compound & space group & theory & result \\
\hline
triclinic Al2 Ca1 N6 Si2 Sr1 & P1 & HSE06 with spin-orbit coupling & Rashba character of the spin texture around the conduction band minimum in HSE06 0.00 % \\
orthorhombic Li3 N4 Ni4 Sr3 & Immm & LDA & enthalpy of formation -0.69 eV per atom \\
orthorhombic magnesium sulfate & Cmcm & r2SCAN+U+rVV10 & magnetization M 0.00 μB/atom \\
rhombohedral Ba1 O2 Sr1 & R-3m & r²SCAN & G 46 GPa; Young's modulus E 117 GPa \\